DFT results

## AuCuAl2 [P21/m], (1 0 0) surface plane, 12.4 Å thick film
RPBE results
remark: doubtful: the k-mesh, or the interpolation on it, may be too coarse
average DOS within approximately ±0.2 eV of the Fermi level: 0.249 states/eV per atom

## InGa3S6 [R3]
PBE results
a-axis lattice constant: 6.327 Å
length of lattice vector c: 17.10 Å

## Si2SnGe [Pmm2], silicon-site indium (next to 4 Sn), 1 of 12 replaced
PBEsol results
substitutional energy: 0.5 eV

## TiSnSe4 [P-3m1]
PW91 results
remark: doubtful: it includes the strain energy of another functional's geometry
E_form: -0.7 eV atom⁻¹

## MgCdCl4 [C2/m]
PBE+D3 results
effective mass of electrons: 0.45 m_0

## Ga2Al3Sb4As [R3m]
PBE results
a-axis lattice constant: 4.335 Å
length of lattice vector c: 53.02 Å

## Zn3SeTe2 [P3m1]
PET-MAD-S 1.6 (machine-learned potential) results
shear modulus (VRH average): 25.77 GPa
polycrystalline Young's modulus (Hill): 66.04 GPa
elastic modulus C11: 88.73 GPa
elastic modulus C12: 32.36 GPa
elastic modulus C13: 28.23 GPa
elastic modulus C33: 97.50 GPa

## Al4PAs2Sb [P3m1], (11-20) surface plane, 10.2 Å thick film
r2SCAN results
CBM depth below vacuum: 3.8 eV

## WMoSi4 [Cmmm], (0 1 0) surface plane, 3.9 Å thick film
PBEsol results
E_vac − EF: 4.5 eV

## CoNiSi4 [R-3m], neutral H interstitial, 24-atom cell, from the pure elements
PBE results
remark: doubtful: it includes the strain energy of another functional's geometry
ΔEf: 1.3 eV

## PtCdAl4 [R-3m], (11-20) surface plane, 8.5 Å thick film
PBEsol results
theoretical Eg: 0.0 eV

## CSi3 [P3m1], silicon-site arsenic (next to 1 C), 1 of 27 replaced
GFN1-xTB (tight binding) results
average DOS within approximately ±0.4 eV of the Fermi level: 0.257 states/eV per atom